With BEEF-vdW, we obtain for Re substituting for Ta in CsB2TaO6 (space group Pmn21) (1 in 4) a net spin magnetization integrated over the cell of 1.999 μ_B and a largest single-site spin moment (m_max) of 1.424 μ_B.

Calculations on a substitutional Mo impurity at the Zr site (Mo(Zr)) in zirconium triselenide (ZrSe3) (space group #11) (site fraction 1/12) with r²SCAN+rVV10 (remark: doubtful: the moment doesn't fit the electron count, so bands are partly filled on this k-mesh) yield a net spin magnetization integrated over the cell of 1.269 μ_B and a largest single-site spin moment (m_max) of 0.910 μ_B.